| crystal | case | functional | remark | XPS chemical shift ΔEb of the O 1s level relative to its mean in the defect-free film [eV] |
|---|---|---|---|---|
| gallium zinc oxide (amorphous, 5 Ga per 1 Zn) | O atom (neighbours Ga at 1.82 Å (which has 4 O), Ga at 1.84 Å (5 O), Ga at 2.31 Å (5 O); 3.41 Å from the defect) at an O vacancy holding one H (charge +1; as H on metal; the missing O was bonded to 3 Ga; nearest metals Ga at 1.6 Å, Ga at 1.9 Å, Ga at 2.3 Å, Ga at 3.2 Å and Ga at 3.6 Å) | HSE06 ΔSCF on r²SCAN geometries | not checked against measurements; a learned potential made the glass; includes a lasting rearrangement of the glass; without the cell's charged background, about 0.2 eV higher per unit of positive charge | -0.69 |
| amorphous In-Ga-Zn-O (In:Ga:Zn = 3:2:1) | O atom (neighbours In at 2.07 Å (which has 6 O), In at 2.16 Å (6 O), In at 2.18 Å (6 O); 2.43 Å from the defect) at an O vacancy holding one H (charge -1; as H on metal; the missing O was bonded to 2 In and 1 Ga; nearest metals Ga at 1.7 Å, In at 1.8 Å, In at 2.2 Å, Ga at 3.1 Å and Ga at 3.4 Å) | r²SCAN ΔSCF | not checked against measurements; a learned potential made the glass; it may ionize in a larger cell; metals trap two of the electrons, and in HSE06 such forms are almost never as stable as charge +1; without the cell's charged background, about 0.2 eV higher per unit of positive charge | -0.89 |